Computed values

Compound & Symmetry & Theory & Atomic volume [Å^3/atom] \\
\hline
InAlAsSb & Pmm2 & SevenNet-0+D3(BJ) (machine-learned potential) & 29 \\